Calculated properties

Compound & Symmetry & Theory & Calculated least direct gap by G0W0 with spin-orbit coupling [eV] & Calculated excess of the least direct gap over the band gap by G0W0 with spin-orbit coupling [eV] \\
\hline
Y(CO3)(OH) & P212121 & G₀W₀@r2SCAN (with r2SCAN's spin-orbit coupling added) & 8.75 & 0.00 \\
Cl3 Fr1 & No. 166 & G₀W₀@r2SCAN (with r2SCAN's spin-orbit coupling added) & 5.30 & 0.05 \\
Cl1 I1 Sn1 & No. 11 & G₀W₀@r2SCAN (with r2SCAN's spin-orbit coupling added) & 3.59 & 0.05 \\
Ba1 H1 N1 Ra1 & No. 166 & G₀W₀@r2SCAN (with r2SCAN's spin-orbit coupling added) & 1.84 & 0.00 \\
Be3 Br4 I4 Zn1 & No. 5 & G₀W₀@r2SCAN (with r2SCAN's spin-orbit coupling added) & 5.87 & 0.25 \\
ordered Cd$_{0.5}$Zn$_{0.5}$S & No. 122 & G₀W₀@r2SCAN (with r2SCAN's spin-orbit coupling added) & 2.87 & 0.00 \\
Ba2 Cl1 Sb1 & No. 166 & G₀W₀@r2SCAN (with r2SCAN's spin-orbit coupling added) & 1.91 & 0.22 \\